DFT results

We ran r2SCAN meta-GGA on t-Hf0.5Zr0.5O2:Cd (P42/nmc) with 9.38% Cd on the cation sublattice and 4.69% charge-compensating V_O on the O sublattice (no applied stress, one SQS realization with cell contents Zr15Hf14Cd3O61) (remark: not checked against measurements; the tetragonal cell is distorted, and is tetragonal only on average) and found that its shortest pseudocubic lattice parameter is 5.112 Å, its intermediate pseudocubic lattice constant is 5.122 Å and its maximum pseudocubic lattice parameter is 5.143 Å. When the gas-phase dissociative ionization e⁻ + GaMe(OtBu) → GaMe + OtBu⁺ (rearranged) + 2 e⁻ is calculated with PBE0-D3(BJ)//ωB97X-D3(BJ) (remark: not checked against measurements), the 0 K thermochemical threshold energy is 8.25 eV.